1T-HfSe$_2$ [P$\bar{3}$m1] | PBE+D3(BJ) (remark: doubtful: the gap is so narrow that the bands may be inverted) | conduction-band effective mass: 0.40 mₑ
Al$_6$Mg$_4$O$_{12}$S [I$\bar{4}$3m], cell parameters taken from Cd$_4$Al$_6$O$_{12}$S | DFT (PBE) | conduction-band effective mass: 0.38 mₑ
Sr2HfZrO6 [P4/mmm] | DFT (r2SCAN) | conduction-band effective mass: 0.51 mₑ
Zn$_7$S$_6$Se [Imm2], (001) plane strained biaxially by -1% | DFT-LDA | conduction-band effective mass: 0.16 mₑ
NbTaK$_2$O$_6$ [Fm$\bar{3}$m] | DFT (PBEsol) | conduction-band effective mass: 0.38 mₑ
Bi$_3$LaO$_8$ [Cm], +4.5% biaxial strain in (100), no Poisson relaxation | DFT (r2SCAN) | conduction-band effective mass: 1.79 mₑ
NaRbSe [Cmcm] | DFT (PBE) | conduction-band effective mass: 0.23 mₑ
AlSc$_5$N$_6$ [P$\bar{6}$m2] | r2SCAN+rVV10 | conduction-band effective mass: 0.48 mₑ